Calculations on an Al_B center (site 1 of 3) in monoclinic B3 Nb2 (C2/c) (on 1 of 30 sublattice sites) with PBEsol yield a substitution energy of 3.59 eV. Calculations on an As_Ag center in tetragonal silver aluminum telluride (I-42d) (on 1 of 8 sublattice sites) with r2SCAN yield a substitution energy of 2.06 eV. Calculations on an Y_Au center in cubic Au1 In2 (Fm-3m) (on 1 of 8 sublattice sites) with HSE06 (remark: doubtful: it includes the strain energy of another functional's geometry) yield a substitution energy of 1.43 eV. With PET-OMat-S+D3(BJ) (machine-learned potential), we obtain for a Pb_In center (site 2 of 3) in rhombohedral ordered In0.375Ga0.5Al0.125N (R3m) (on 1 of 9 sublattice sites) a substitution energy of 2.03 eV. Calculations on Bi replacing Ir in IrLaNSi (P4/nmm) (1/8 substitution) with r2SCAN+rVV10 yield a substitution energy of 5.36 eV. With PBEsol, we obtain for a Te_P center in trigonal Co2 P2 Ta1 (P-3m1) (on 1 of 12 sublattice sites) a substitution energy of 3.21 eV. Calculations on an As_Te center (site 1 of 4) in triclinic S1 Te1 W1 (P1) (on 1 of 8 sublattice sites) with LDA (remark: doubtful: it includes the strain energy of another functional's geometry) yield a substitution energy of 0.37 eV. Calculations on Pt substituting for Pd (5-fold site) in La2Pd3TiGe4 (C222) (1 in 9) with PBEsol yield a substitution energy of -0.32 eV.